Computed values

formula & system & functional & remark & result \\
\hline
a-SiO$_2$ terminated by OH at an areal density of 4.1 nm⁻² & band of the symmetric C-H stretch of CH3 bonded to C (3 modes per cell) at the reacting site before the step O-H* + O-Hf(NEtMe)3* → (O)2Hf(NEtMe)2* + HNEtMe (earlier: Hf(NEtMe)4 binds at O-H and loses NEtMe as HNEtMe), 1.5 nm² surface cell & rev-vdW-DF2 & such values missed their lab check in r2SCAN+rVV10; one small patch, and a learned potential made the glass & intensity-weighted centroid of the harmonic frequencies 2928 cm-1 \\
Si-I & C$_{i}$-H$_{i}$ complex, charge +1, Cs symmetry, local vibrational mode: the highest of 7, mainly a stretch of C-H & PBEsol at r²SCAN's lattice & - & harmonic frequency calculated in the 64-atom host supercell with one k-point 2837 cm-1 \\